| compound | space group | system | theory | remark | result |
|---|---|---|---|---|---|
| non-crystalline In-Zn oxide of metal composition In:Zn = 1:2 | - | In atom (bonded to 5 O at 2.06 to 2.19 Å), defect-free quenched configuration #2 | LAK on r²SCAN geometries | such values missed their lab check, which had only other elements; a learned potential made the glass | indium-115 quadrupolar coupling C_Q 133 MHz |
| gas-phase reaction TiF4 + H2S → TiF3(SH) + HF | - | - | ωB97M(2)//PBE0-D3(BJ) | not checked against measurements | 298 K reaction enthalpy 85.2 kJ mol⁻¹ |
| non-crystalline Ga-Zn oxide of metal composition Ga:Zn = 2:1 | - | Ga atom (bonded to 4 O at 1.83 to 1.92 Å) (the lower in coupling of 2 such), defect-free quenched configuration #1 | r2SCAN | such values missed their lab check; a learned potential made the glass | ⁷¹Ga C_Q 14.1 MHz; electric-field-gradient (EFG) asymmetry η 0.79 |
| InP | - | sulfur at the phosphorus position, net charge +1 e | r2SCAN | - | distance of the sulfur atom from its nominal lattice position 0.00 Å |
| InGaZnO4 | P2/m | interstitial F, Ga and Zn ordered in rows, charge -1, Cs symmetry, local vibrational mode: the highest of 3, mostly of atoms other than the defect's F | PBEsol at r²SCAN's lattice | its lab check passed, but had no case like this | harmonic frequency 720 1/cm |
| system of two uncharged Ag atoms in free space | - | ΔE = E_pair − ΣE_atom, lowest electronic state identified | scalar-relativistic ωB97M-V | not checked against measurements | V(r = 0.35 Å) 8611.2 eV; V(r = 0.4 Å) 5916.8 eV; V(r = 0.45 Å) 4254.5 eV; V(r = 0.5 Å) 3156.6 eV; V(r = 0.6 Å) 1801.3 eV; V(r = 0.7 Å) 1026.8 eV |
| gaseous CHF2Br | - | name: bromodifluoromethane | B2GP-PLYP-D3(BJ)//ωB97X-D3(BJ) | not checked against measurements; not a one-electron transition, so may not be a spectrum's first strong band | vertical detachment energy of the anion (weakly bound fragments) 3.77 eV |
| H⁻ formation from gaseous AlH(NH₂) by electron-induced ion-pair dissociation, leaving Al(NH₂)⁺ | - | - | B2GP-PLYP-D3(BJ)//ωB97X-D3(BJ) | not checked against measurements | thermochemical onset at 0 K 9.57 eV |
| SiCl3N(CH3)2 adsorbed on Si/Ti-terminated C54-TiSi2(131) (axes a < b < c) | - | - | rev-vdW-DF2 | this method missed its lab check on binding energies | harmonic ΔG_ads at 200 °C, 10 Pa 0.26 eV; harmonic ΔG_ads at 300 °C, 10 Pa 0.55 eV; harmonic ΔG_ads at 400 °C, 10 Pa 0.84 eV |
| cubic Y₂O₃ | - | vacancy-nitrogen pair (V_{Y}–N_{O}), ground-state structure at each charge state q | r2SCAN | not checked against measurements | defect relaxation volume in charge state +2 at E_F = E_VBM 3.2 Å3; relaxation volume ΔV_rel of the +2 charge state, Fermi energy at the conduction band edge 11.9 Å3; lower bound over defect orientations of the formation energy change per unit tensile biaxial strain in the (001) plane, charge +2, Fermi level at VBM -40 meV/%; largest (most positive) strain derivative of the formation energy among defect orientations, (001) biaxial tension, charge state +2, Fermi level at the valence band maximum -15 meV/%; dE_f/dε for uniaxial stress ∥ [110] (ε > 0 in tension, q = +2, E_F = E_VBM, min. over orientations) -44 meV/%; maximum strain derivative of the defect formation energy over orientations, uniaxial tension along [110], charge state +2, Fermi level at the VBM 32 meV/% |
| Al(CH₂CHCH₂)I* dissociation to Al(CH₂CHCH₂)* + I* on the CoAl(110) surface exposing both Al and Co | - | - | rev-vdW-DF2 | this method puts whole depositions too far uphill | ΔE_r (each adsorbed species calculated separately) -0.46 eV |
| gas-phase reaction BiH2(OSiMe3) → BiH2 + OSiMe3 | - | - | a collision-limit estimate on CCSD(T)//PBE0-D3(BJ) | not checked against measurements | log10 of the upper-bound first-order rate constant (s⁻¹) in the high-pressure limit at 200 °C -15.0; log10 of the upper-bound first-order rate constant (s⁻¹) in the high-pressure limit at 300 °C -9.2; log10 of the upper-bound first-order rate constant (s⁻¹) in the high-pressure limit at 400 °C -5.1 |
| Ti-N bond-breaking reaction in wet etching of an oxidized titanium nitride surface (modeled as the cluster Ti(OH)₃-NHTi(OH)₃) by aqueous H₃PO₄ | - | extra explicit waters: 3, etchant: 1 M, path: new group binds to the metal first | PBE0-D3(BJ)/SMD//B3LYP-D4 | this method missed its lab check; the metal has fewer neighbors than in many solids, so may react far more easily than its film; the metal may hold too few waters; ωB97M-V's barriers on metals are below measured ones; forms with a further bridge, which can be much lower, were left out | Gibbs free energy barrier at 25 °C (largest rise from the reactants or any preceding minimum) 32.4 kJ mol⁻¹; log₁₀(k_TST/s⁻¹) per bond (25 °C, [etchant] = 1 M) 7.1 |
| ZrO₂:Ni (Pca2₁, 6.25% cation-site substitution, 3.12% of O sites vacant for charge balance) | - | σ = 0, Zr₃₀Ni₂O₆₂ SQS (one configuration), lowest path found for P reversal of 32 f.u., no constraint on the path | PBEsol | not checked against measurements | polarisation switching barrier 17.3 meV per formula unit |
| SiF₂ on the Co/Si-terminated (110) surface of CoSi₂ | - | - | RPBE//rev-vdW-DF2 | the same calculation in rev-vdW-DF2 missed its lab check on binding energies | harmonic ΔG_ads at 200 °C, 10 Pa -0.22 eV; harmonic ΔG_ads at 300 °C, 10 Pa 0.03 eV; harmonic ΔG_ads at 400 °C, 10 Pa 0.28 eV |
| RuAl | Pm-3m | cleavage on the (110) plane, cut between atomic planes 2.11 Å apart, with Ru and Al outermost on both sides | r2SCAN | r2SCAN probably overstates the clean faces' magnetism | maximum atomic moment m_max at a rigid cleavage opening of 0.8 Å 0.32 μB; maximum atomic moment m_max at a rigid cleavage opening of 1.05 Å 0.36 μB; maximum atomic moment m_max at a rigid cleavage opening of 1.4 Å 0.38 μB; maximum atomic moment m_max at a rigid cleavage opening of 1.9 Å 0.39 μB; maximum atomic moment m_max at a rigid cleavage opening of 2.6 Å 0.39 μB; maximum atomic moment m_max at a rigid cleavage opening of 3.6 Å 0.40 μB |